r²SCAN+rVV10 run on monoclinic Li3AgTh2Te6 (C2/m, monoclinic) finished: per-atom electron population of the occupied Ag(4d) states = 9.9, silver 4d band centre (filled states only, valence band top at zero) = -3.44 eV, per-atom electron population of the occupied Th(6d) states = 2.4, per-atom electron population of the occupied Th(5f) states = 0.6, thorium 5f band centre (filled states only, valence band top at zero) = -1.30 eV, per-atom electron population of the occupied Te(5s) states = 1.7
DFT (r2SCAN) run on cubic Pd2ZrGa (Fm-3m, cubic) finished: nearest-neighbour Pd–Ga distance = 2.78 angstrom, nearest-neighbour Pd–Zr distance = 2.78 angstrom